rev-vdW-DF2 on r2SCAN+rVV10 geometries predicts that one H2O molecule in amorphous SiO2 of low density (remark: not checked against measurements; the glass is a bond-switching model; in some cells what the saddle joins is unconfirmed, or a lower path may be missing, or the top is approximate, as no saddle converged, or one of the path's saddles is unconfirmed, so the barrier may be too low) has a median percolation barrier for permeation through 5 glass cells, each measured from the free gas of -0.22 eV and a median diffusion barrier over 5 cells (highest point on the lowest-barrier path through the glass, relative to the lowest-energy site) of 0.24 eV.
PBE0-D3(BJ) on r2SCAN+rVV10 geometries gives one N2 molecule in porous carbon-doped oxide (SiCOH) with a methyl-to-silicon ratio of 2:3 (Si₂₇C₁₈O₄₅H₅₄ supercell) (at one supercell's bottleneck, with a closest N–H contact of 2.90 Å and its centre 2.87 Å from the nearest atom of the empty host) (remark: not checked against measurements; the glass is a bond-switching model; a lower path may be missing; the top is approximate, as no saddle converged) an energy barrier for permeation from the gas phase to the highest saddle point on the most favourable path through the glass of -0.14 eV and an energy barrier for diffusion along the easiest path through the glass (highest point minus lowest-energy site) of 0.05 eV.